Calculated properties

Compound  Case  Theory  Remark  Formation energy of adsorbed S from H2S(g) with H2(g) as by-product (negative means exothermic) [eV]
atomic S on the Si-terminated MnP-type RhSi(011) surface  axes b < a < c, 1.3 S atoms/nm², most stable site  RPBE on rescaled rev-vdW-DF2 geometries  the same calculation in rev-vdW-DF2 missed its lab check on pure metals  -0.51